First-principles data

Formula	Symmetry	System	measured	Theory	Result
Tl4Ga4S3Se5	P3m1, #156	under biaxial strain of -1% in the (0001) plane	-	DFT-LDA	strain-induced change in total energy 1.272 meV atom⁻¹; direction-averaged in-plane stress σip (positive for tension) -0.789 GPa
berlinite AlPO4	-	-	density 2.56 g/cm³ (berlinite), a = 4.942 Å (berlinite, 298 K, X-ray diffraction)	DFT (PBE)	crystal density 2.456 g/cc; mean NN distance 1.577 angstrom; a 5.058 angstrom; c 11.17 angstrom; mean distance between the aluminum site and the 4 closest atoms 1.755 angstrom